Calculated properties

cubic perovskite cesium magnesium fluoride (+2.4% biaxial strain in the (001) plane) was studied in PBEsol, where its strain-induced change in total energy equals 4.754 meV per atom and its average in-plane stress (tensile positive) equals 2.426 GPa.
Within r2SCAN+D3(BJ), orthorhombic ordered WS0.5Se1.5 (Pmn21, No. 31) (+3.6% shear strain between [100] and [010]) is found to have a strain-induced change in total energy of 1.305 meV per atom and a shear stress τ of 0.556 GPa.
rhombohedral ordered PbS0.5Se0.5 (R-3m, No. 166) (+4.5% uniaxial strain along [0001]) was studied in PBE, where its strain-induced change in total energy equals 8.940 meV per atom and its tension-positive uniaxial stress equals 2.362 GPa.
Within GFN1-xTB (tight binding), SiGe (Imm2) (+0.5% biaxial strain in the (010) plane) is found to have a strain-induced change in total energy of 0.520 meV per atom and an average in-plane stress (tensile positive) of 0.724 GPa.
Within PET-MAD-S 1.6 (machine-learned potential), hexagonal Hf3P2S3 (P-62m, No. 189) (-4.5% biaxial strain in the (0001) plane) is found to have a strain-induced change in total energy of 100.9 meV per atom and an average in-plane stress (tensile positive) of -20.46 GPa.
rhombohedral Li8VO6 (R-3, No. 148) (+1% biaxial strain in the (0001) plane) was studied in SevenNet-0 (machine-learned potential), where its strain-induced change in total energy equals 0.954 meV per atom and its average in-plane stress (tensile positive) equals 1.777 GPa.
orthorhombic Ti2MoVSi4 (Pmm2, No. 25) (+1.5% biaxial strain in the (010) plane) was studied in PET-OMAD-S (machine-learned potential), where its strain-induced change in total energy equals 3.892 meV per atom and its average in-plane stress (tensile positive) equals 2.672 GPa.
monoclinic ordered SnS0.75Se1.25 (Cm, No. 8) (+1% biaxial strain in the (100) plane) was studied in LDA, where its strain-induced change in total energy equals 1.787 meV per atom and its average in-plane stress (tensile positive) equals 1.200 GPa.
A free-standing 2D crystal of GaSBr (-0.5% biaxial strain in its plane) was studied in PET-MAD-S 1.6 (machine-learned potential), where its strain-induced change in total energy equals 0.431 meV per atom and its average in-plane stress (tensile positive) equals -0.476 N/m.
Within SevenNet-l3i5 (machine-learned potential), Ag2CuSn (Pmm2) (-1% uniaxial strain along [010]) is found to have a strain-induced change in total energy of 0.174 meV per atom and a tension-positive uniaxial stress of -0.317 GPa.
tetragonal NaMnVF6 (P42nm, No. 102) (+1% biaxial strain in the (001) plane) was studied in CHGNet 0.3.0 (machine-learned potential), where its strain-induced change in total energy equals 0.601 meV per atom and its average in-plane stress (tensile positive) equals 0.652 GPa.
Within revPBE, rhombohedral ordered Cd0.5Hg0.5S0.5Se0.5 (R3m, No. 160) (-1% biaxial strain in the (0001) plane) is found to have a strain-induced change in total energy of 1.554 meV per atom and an average in-plane stress (tensile positive) of -0.890 GPa.
Within r2SCAN+D4, tetragonal BiOCl (P4/nmm) (+2% uniaxial strain along [001]) is found to have a strain-induced change in total energy of 0.625 meV per atom and a tension-positive uniaxial stress of 0.698 GPa.
Within rigid-ion Morse (force field), tetragonal Ca2CuFeO4 (P4/mmm, No. 123) (+2.4% biaxial strain in the (001) plane) (remark: doubtful: it relaxed to a cell whose proportions differ from the given one's by over 8%) is found to have a strain-induced change in total energy of 19.37 meV per atom and an average in-plane stress (tensile positive) of 10.87 GPa.
Within PBE, tetragonal ordered Ba0.5Ca0.5TiO3 (P4mm, No. 99) (+2% biaxial strain in the (001) plane) is found to have a strain-induced change in total energy of 5.481 meV per atom and an average in-plane stress (tensile positive) of 3.728 GPa.
cubic GeC7 (P-43m, No. 215) (-0.5% biaxial strain in the (001) plane) was studied in PET-MAD-S 1.6+D3(BJ) (machine-learned potential), where its strain-induced change in total energy equals 0.935 meV per atom and its average in-plane stress (tensile positive) equals -4.210 GPa.